amorphous SiO2 with 4.1×10¹⁴ OH/cm², reaction O-H* + MoOF4 → O-MoOF3* + HF at a full inhibitor layer of acetic acid (bound by AcOH + OH* → C2H3O2* + H2O; 3.4 per nm²), less one molecule per cell,, A = 1.45 nm², P = 10 Pa
functional: transition-state theory on rev-vdW-DF2//r2SCAN+rVV10
remark: not checked against measurements; one patch of a glass that a learned potential made; the slab has a lower form; with estimated vibrations
log10 of the net rate per site in s⁻¹, ignoring competing reactions (250 °C): -2.3
log10 of the net rate per site in s⁻¹, ignoring competing reactions (400 °C): -2.0
log10 of the net rate per site in s⁻¹, ignoring competing reactions (550 °C): -1.7